formula	space group	theory	result
CaMg3Rh4N4	I4/mmm	HSEsol	density of states within about 0.4 eV of the Fermi level 0.358 states/eV per atom; highest zone-centre vibration of the computed cell 831.6 cm⁻¹; energy of mixing from CaRhN and MgRhN in the P4/mmm structure 51.75 meV/atom
IrWO4	I41md	vdW-DF-C09	density of states within about 0.4 eV of the Fermi level 0.449 states/eV per atom; largest spin moment on one atom 0.000 μB
Ge4Te7Se	P3m1	DFT (r2SCAN)	density of states within about 0.4 eV of the Fermi level 0.537 states/eV per atom; highest zone-centre vibration of the computed cell 173.4 cm⁻¹
CaAuP	Amm2	r2SCAN+SOC	density of states within about 0.4 eV of the Fermi level 0.216 states/eV per atom